DFT results

With HSE06 (relaxed in HSE06), we obtain for a-In-Al-Zn-O (In:Al:Zn = 3:1:2) containing an H_i defect (EF = EC, 16 sampled sites capable of trapping electrons) (remark: a learned potential made the glass; not checked against measurements) a sites stable in the +1 charge state, as a share of all sites of 100 %. With r2SCAN, we obtain for a-In-Ga-Sn-O (In:Ga:Sn = 1:1:1) containing an H_i defect (EF = EC, 12 sampled sites capable of trapping electrons) (remark: a learned potential made the glass; not checked against measurements) a sites stable in the +1 charge state, as a share of all sites of 100 %. With HSE06, we obtain for an H-occupied O vacancy in amorphous In-Mg oxide with In:Mg = 5:1 (EF = EC, 6 sampled sites capable of trapping electrons) (remark: a learned potential made the glass; not checked against measurements) a sites stable in the +1 charge state, as a share of all sites of 100 %. Calculations on interstitial H in amorphous In-W oxide (In:W = 5:1) (18 sampled sites that can trap electrons, Fermi level at the conduction band minimum) with HSE06 (remark: a learned potential made the glass; not checked against measurements; single trapped electrons weren't searched, and may be lower in hybrids) yield a sites stable in the +1 charge state, as a share of all sites of 94 % and a sites stable in the -1 charge state, as a share of all sites of 6 %.